Simulation summary

| compound | space group | case | functional | remark | result |
|---|---|---|---|---|---|
| OH/RhAl(110), Al/Rh-terminated surface | - | 1.01 nm² cell | r2SCAN+rVV10//rev-vdW-DF2 | not checked against measurements; the surface itself rearranges; may be far too high, as forms that rebuild the surface were set aside | mean formation energy per adsorbate at 15.8 per nm², against H2O(g) and H2(g) -0.66 eV |
| chlorinated m-HfO2(-111) with 9.2 Cl/nm² | - | reaction Hf(NMe2)3* + Cl* + HNMe2(g) → Hf(NMe2)4* + HCl(g) at a top Hf atom (originally bonded to 4 O and 3 Cl), 1.31 nm² cell | ωB97M-V//r2SCAN+rVV10 | not checked against measurements; a state may be metastable; includes the strain of a crowded layer; may include a rearrangement of the surface | ΔE_rxn for the ligand-uptake step 1.82 eV |
| gas-phase dissociative electron attachment e⁻ + As(vinyl)3 → As(vinyl)2 + C2H3⁻ | - | - | r2SCAN-D4//ωB97X-D3(BJ) | not checked against measurements | thermochemical threshold at 0 K 2.06 eV |
| Σ31 (7-32)[11-2] symmetric tilt grain boundary in fcc Cu | - | - | LAK + Landauer transport | the same calculation in r2SCAN missed its lab check; a lower structure may exist | area-normalized resistance 0.0968 fΩ m²; mean electron reflectance 9.91 %; Landauer conductance per unit cross-sectional area 1.023 ×10¹⁵ S/m² |
| the reaction CH3N(C)CH2CCH2* + O* → CH3N(C)CH2CCH* + OH* on Ni(111) | - | - | optB88-vdW//rev-vdW-DF2 | the same calculation in rev-vdW-DF2 missed its lab check | activation energy Ea (reference: reactants adsorbed separately) 0.93 eV |
| gas-phase reaction AlHMe2 + NH3 → AlHMe(NH2) + CH4 | - | - | PBE0-D3(BJ) | not checked against measurements | enthalpy of reaction at 298 K -97.2 kJ mol⁻¹; entropy change of the reaction at 298 K and 1 bar -17 J/(mol K) |
| H interstitial in 1:3:2 (In:Ga:Zn) amorphous In-Ga-Zn oxide | - | mean over sites | HSE06 + transition-state theory with r2SCAN prefactors | a learned potential made the glass; not checked against measurements; in r2SCAN it would probably ionise first at some sites | base-10 logarithm of the transition-state-theory rate (per second) of the lowest-barrier H hop between metal neighbors, q = -1, 100 °C 2.2; base-10 logarithm of the transition-state-theory rate (per second) of the lowest-barrier H hop between metal neighbors, q = -1, 250 °C 5.2; base-10 logarithm of the transition-state-theory rate (per second) of the lowest-barrier H hop between metal neighbors, q = -1, 400 °C 6.7 |
| amorphous indium-zinc oxide (1:3 In:Zn) | - | O atom (neighbours Zn at 1.95 Å (which has 5 O), Zn at 1.96 Å (4 O), Zn at 1.97 Å (5 O), Zn at 1.97 Å (4 O)), defect-free, quenched sample 2 | LAK ΔSCF on r2SCAN geometries | not checked against measurements; a learned potential made the glass | O 1s XPS binding energy shift vs. the mean over O atoms in the defect-free film 0.11 eV |
| amorphous indium-zinc oxide (1:5 In:Zn) | - | Zn atom (bonded to 4 O; 2.76 Å from the defect) at interstitial H (charge +1; as a hydroxyl; nearest metals Zn at 2.4 Å, Zn at 2.4 Å, Zn at 2.4 Å, Zn at 2.5 Å and Zn at 2.5 Å) | LAK on r2SCAN geometries | such values missed their lab check; a learned potential made the glass | QCC C_Q for Zn-67 27.4 MHz |
| SiH2(NHtBu)2 adsorbed on bare anatase TiO2(101) | - | coverage 0.52 per nm², intact | ωB97M-V//r2SCAN+rVV10 | not checked against measurements; at best metastable, as a reacted form is lower in r2SCAN+rVV10 | adsorption energy, negative when adsorption is favourable -1.63 eV |
| (111)-oriented bixbyite In2O3 with a hydroxylated surface (bridging OH: 3.4 nm⁻²) | - | band of the bend of OH bonded to two In (one mode per cell) at the reacting site before the step O-H* + MoO2Cl2 → O-MoO2Cl* + HCl, 1.8 nm² cell | GGA-PBEsol | not checked against measurements; rough, from few k-points | IR intensity per cell summed over both in-plane directions 54 km/mol |
| 3-monolayer-thick WSe2 film stacked AbA/BcB/AbA | - | sites lettered from the bottom, anions in capitals | rev-vdW-DF2 with spin-orbit coupling | not checked against measurements | vacuum-aligned VBM at K (upper-side vacuum) -5.036 eV; fraction of the VBM state localized on layer 1 from the bottom 1 %; fraction of the VBM state localized on layer 2 from the bottom 98 %; fraction of the VBM state localized on layer 3 from the bottom 1 %; CB edge position (0.56 of the way from the zone centre to K) vs. top vacuum level -4.030 eV; layer 1 contribution to the CBM (layers counted from the bottom) 30 % |
| AlH2Cl(ads) → AlHCl(ads) + H(ads) on the Ru(0001) surface | - | - | harmonic transition-state theory on RPBE//rev-vdW-DF2 | - | log10 kb (s⁻¹ per site, unit coverages) at 300 °C 12.6; log10 of the reactive uptake coefficient per gas-surface collision at T = 300 °C 0.0 |
| gas-phase reaction TaCl4(NHtBu) → TaCl4 + NHtBu | - | - | a collision-limit estimate on CCSD(T)//PBE0-D3(BJ) | not checked against measurements | log10(k∞,max/s⁻¹) at 200 °C -17.3; log10(k∞,max/s⁻¹) at 300 °C -10.9; log10(k∞,max/s⁻¹) at 400 °C -6.3 |
| low-density amorphous InGaZnO4 (4.75 g/cm³) | - | O atom (bonded to 2 In and 1 Zn; 2.98 Å from the defect) at an O vacancy (charge +2; the missing O was bonded to 1 In and 2 Ga; nearest metals Ga at 1.9 Å, Ga at 2.0 Å, In at 2.4 Å, Ga at 3.3 Å and Ga at 3.5 Å) | r2SCAN meta-GGA | not checked against measurements; a learned potential made the glass; without the cell's charged background, about 0.2 eV higher per unit of positive charge; with the core hole its sign may differ | ΔEB(O 1s, initial state) with respect to the pristine-film O average 0.12 eV; initial-state O 1s core-level binding energy shift relative to the same atom in the defect-free structure 0.42 eV |
| hydroxylated β-Ga2O3(010) with 5.8 terminal and 5.8 bridging OH/nm² | - | reaction OH* + EtSH → SEt* + H2O (surface group's replacement), 1.37 nm² cell | transition-state theory on ωB97M-V//r2SCAN+rVV10 | not checked against measurements; the products lie above the transition state | lg(k/s⁻¹), adsorbed state → TS, at 300 °C 9.0; lg(k/s⁻¹), adsorbed state → TS, at 400 °C 9.6 |
| polar orthorhombic (Pca21) Hf0.5Zr0.5O2 with La on 3.12% of the cation sites, Sc on 3.12% of the cation sites and compensating vacancies on 1.56% of the O sites | - | stress-free, one quasi-random Hf15Zr15LaScO63 cell | r2SCAN meta-GGA | - | orientationally averaged static dielectric constant, clamped cell 24.2; static dielectric tensor component ε11 at fixed strain, with 1 along the long axis a 21.2; clamped static relative permittivity along b 25.4; εcc(0) at fixed strain, c being the polar axis 26.0 |
| wurtzite ZnO | P63mc | Co on Zn's site, in its lowest form at each charge | HSE06 hybrid DFT | not checked against measurements | thermodynamic transition level ε(+1/0) relative to the valence band maximum at a hydrostatic volumetric strain of -1.5% 1.086 eV; thermodynamic transition level ε(+1/0) relative to the valence band maximum at a hydrostatic volumetric strain of +1.5% 1.105 eV; (+1/0) charge transition level above the VBM at -2% biaxial strain in the (001) plane 1.053 eV; (+1/0) charge transition level above the VBM at +2% biaxial strain in the (001) plane 1.143 eV; Fermi level above EV at which the stable charge state changes between +1 and 0, for the lowest-energy defect orientation at -1% strain under uniaxial stress along [100] 1.078 eV; Fermi level above EV at which the stable charge state changes between +1 and 0, for the lowest-energy defect orientation at +1% strain under uniaxial stress along [100] 1.089 eV |
| ruthenium at the coincidence interface joining Cu(111) to bcc Ta(110) | - | one solute atom per 0.78 nm², matched at 14:10 surface cells, rotated by 10.2°, Ta strained by 3.1% and -2.7% | r2SCAN meta-GGA | this method missed its lab check; an idealized interface, with no sites tried inside the Ta; the conductor would break within itself first | solute-induced change in the work of separation per solute atom in the Rice-Wang model, solute on the Ta side after fracture (negative = embrittling) -0.03 eV; solute-induced change in work of separation, with the solute on the Ta side after fracture -0.01 J m-2 |
| elementary step cyclo[C(CCH3)CHCHCHCH]_ads → cyclo[C(CCH3)CCHCHCH]_ads + H_ads at the Si-terminated CoSi2(111) surface | - | - | rev-vdW-DF2 | - | TS C···H distance (bond cleavage) 1.63 Å; magnitude of the TS imaginary frequency with the slab atoms held fixed 614 cm⁻¹; q_ads(TS), net Bader charge -1.42 e; zero-point energy correction to the forward activation energy -0.13 eV |
| Ti in place of one Si atom 2.6 Å below the Si-terminated MnP-type RhSi(011) surface | - | axes b < a < c | rev-vdW-DF2 | this method missed its lab check on pure metals | E_sub (Ti replacing Si, solid Ti and Si as references) 0.31 eV; energy change on moving the impurity to this site from an equivalent site 4.2 Å below the surface -0.75 eV |
| Ca/Zr co-substituted wurtzite AlN with cation-site fractions of 25% Ca and 25% Zr | - | stress-free, one quasi-random Al24Ca12Zr12N48 cell | HSE06 hybrid DFT | - | c-axis longitudinal speed of sound under open-circuit conditions 7.17 km/s |
| trigonal Pt2Al3 intermetallic | P-3m1 | paired Pt and Al vacancies | r2SCAN + transition-state theory with r2SCAN vibrations | this method missed its lab check on diffusion in compounds; a lower path may exist | log10 D_defect (cm²/s) at 300 °C, in-plane (⊥ c) -16.4 |
| Al-site Ti at the [1-10] symmetric tilt Σ3 (111) grain boundary in CsCl-type IrAl | - | one solute atom per 0.62 nm² | RPBE | not checked against measurements; the fracture surfaces are metastable | Rice-Wang strengthening energy per solute atom (positive = strengthening, negative = embrittling), solute in its most stable site on either fracture surface 0.16 eV |